DFT results

Crystal, Space group, System, Method, Remark, Result
monoclinic InGaZnO4, "P2/m, no. 10", "complex formed by a vacancy on the gallium sublattice and a hafnium substitutional on indium, with its cations ordered, on the In site with 6 O neighbours at a mean 2.19 Å, net spin 0 μB at charge +2 and 1 μB at charge +1, in a metastable form at charge +2 and +1", HSE06, the same atoms are lower as another defect; the spin is unsure; may be a broken-symmetry spin state; such values missed their lab check, PL band width W(0 K) for electron capture by the +2 state 0.48 eV
water attack on SiH(OH)2-H with Si–H bond rupture in aqueous media, -, "3 further explicit waters, in pure water, associative path", LC-ωPBE-D3(BJ)/SMD//B3LYP-D4, this method missed its lab check, "ΔG of the reactant complex vs. separated reactants (25 °C) 13.7 kJ mol⁻¹; relative Gibbs energy of the intermediate adduct (25 °C, separated reactants taken as zero) 80.2 kJ mol⁻¹; ΔG(separated reactants → TS2) for Si–H bond cleavage with transfer of H at 25 °C 103.3 kJ mol⁻¹; free energy of the product complex with respect to the isolated reactants at 25 °C -74.7 kJ mol⁻¹"
SiH3N(CH3)2(ads) → SiH2N(CH3)2(ads) + H(ads) on Si-terminated CoSi2(111) at a Cp precoverage of 4.0 nm⁻², -, 1.49 nm² cell, harmonic transition-state theory on rev-vdW-DF2, "this method missed its lab check on clean surfaces' barriers; the layer has a lower arrangement that the search missed; the saddle has no imaginary mode on a rigid slab; the layer rearranges into a higher form than its reference, and a lower one may exist; may be too fast, as any rise to the separated fragments isn't counted", "log10 of the probability of reaction per impinging gas molecule at 300 °C, provided the layer does not block it -11.6"
a 5-atom In cluster on bare β-Mo2N(001), -, "lowest form found, unreacted with the surface", PBEsol, the same calculation in r2SCAN+rVV10 missed its lab check, "−E_form per atom of the adsorbed cluster, relative to isolated adatoms (positive = stable) 0.10 eV; E_(N−1) + E_1 − E_N (adsorbed clusters and isolated adatom) 0.13 eV; binding energy per atom relative to free atoms (positive = bound) 3.31 eV; splitting energy into 3-atom + 2-atom adsorbed clusters 0.44 eV"
pristine Ru(0001) slab, -, "band of the symmetric W-C stretch of C bonded to O and W (one mode per cell) at the reacting site before the step W(CO)5* → W(CO)4* + CO* (earlier: W(CO)6 dissociates at its bond to CO), 1.0 nm² cell", PBEsol, -, mean length of the bonds involved in the stretch 2.019 angstrom
solid Hf(C8H13O3)2(OiPr)2 (C8H13O3 has SMILES CC([O-])=CC(=O)OC(C)(C)C), -, "molecular crystal, space group C2/c, 2 formula units per primitive cell", r²SCAN+rVV10//rev-vdW-DF2, the same calculation in rev-vdW-DF2 missed its lab check on differences between like compounds; melting and decomposition are ignored, log10 of the vapor pressure in Pa at 100 °C -0.3; log10 of the vapor pressure in Pa at 150 °C 2.0
"AlN(10-10), with one NH2 on each top Al and one H on each top N", -, "etch step *Al + *NH + HF(g) + NH3(g) → *Al-F + *NH-H + NH3(g) (HF splitting its H-F bond over Al and NH, with NH3 as the proton's relay), 0.93 nm² cell", r²SCAN+rVV10, -, "energy of the highest occupied state of the initial slab, referenced to vacuum -5.28 eV; vacuum-referenced lowest unoccupied eigenvalue of the slab prior to the step -1.13 eV"
a-In-Ga-O (cation ratio In:Ga = 2:1), -, "O atom (neighbours Ga at 1.88 Å (which has 4 O), In at 2.22 Å (5 O), In at 2.26 Å (5 O); 3.93 Å from the defect) at an O vacancy holding one H (charge +1; as H on metal; the missing O was bonded to 4 In; nearest metals In at 2.0 Å, In at 2.3 Å, In at 2.4 Å, In at 2.5 Å and In at 3.3 Å)", LAK on r²SCAN geometries, such values missed their lab check; a learned potential made the glass; includes a lasting rearrangement of the glass, ¹⁷O C_Q 4.53 MHz; asymmetry η_Q of the quadrupole coupling tensor 0.53
Ir(CH2CHCH2)(CO)3* dissociation into Ir(CO)3* and CH2CHCH2* on H-precovered Ir(211) (5.5 H/nm²), -, 1.82 nm² cell, rev-vdW-DF2, "the barrier may be far too high, as the path may not begin at the reactant's lowest pose", stretched Ir-C bond length in the TS geometry (bond breaking) 2.59 angstrom; magnitude of the TS imaginary frequency with the slab atoms held fixed 132 cm^-1; net adsorbate charge at the transition state from Bader analysis -0.38 e; ΔZPE‡ (forward) -0.03 eV
cubic Cu, "Fm-3m, no. 225", "solute element Au at the (111)-oriented free surface, unreconstructed, with the A step (close-packed, with a square microfacet), on the vicinal (557) surface with terraces 12.4 Å wide, one Au per 7.6 Å of step, relative to Au in place of a top-layer Cu atom in the terrace's middle", PBEsol, not checked against measurements, "E_site (solute replacing Cu at the step edge) -0.02 eV; site energy of the solute embedded in the lower terrace in place of a top-layer copper atom at the step foot 0.06 eV; energy of the adatom site at the step, with the extra Cu atom at its bulk chemical potential 0.26 eV; site energy of the solute adsorbed on the terrace, with a bulk reservoir for the extra copper atom 0.94 eV"
Al2SiO5 on (0001)-oriented GaN, -, "N dangling bond (backed by three Ga) (charge -1; 1.1 Å into the GaN from the interface at the N face (000-1) of GaN; nearest its centre are N at 0.0 Å, Ga at 1.8 Å and Ga at 1.9 Å) in a stack", PBEsol on HSE06 geometries, atoms' shifts narrowly missed their lab check; one small model of the interface, "defect-induced N 1s XPS binding energy shift in the initial-state approximation, averaged over the 2 atoms forming the higher-valued of 2 sets located 3.1 Å from the center of the defect -0.46 eV; defect-induced initial-state N 1s binding-energy shift averaged over 2 atoms 3.2 Å from the defect center (lower-valued of 2 site types at that distance) -0.43 eV; initial-state ΔBE(N 1s) due to the defect (single atom, higher ΔBE of 2 site types 3.2 Å from defect center) -0.37 eV; defect-induced initial-state N 1s core-level shift for one atom 3.3 Å from the defect center -0.40 eV; average initial-state O 1s BE shift due to the defect for 2 atoms 3.4 Å from its center -0.51 eV; defect-induced initial-state Al 2p core-level shift for one atom 3.5 Å from the defect center -0.46 eV"
"freestanding ZrO2 membrane with (110) faces and 8 cation layers, derived from the polar oIII polymorph (Pca2_1)", -, "polar axis c, with 1 × (3 O replaced by 2 N) on each face per 37 Å² cell", one-shot HSE06 on r²SCAN+rVV10 orbitals and geometries, not checked against measurements, "ionisation potential shift relative to the clean slab (measured from the bulk valence band maximum, averaged over the two faces) -0.54 eV"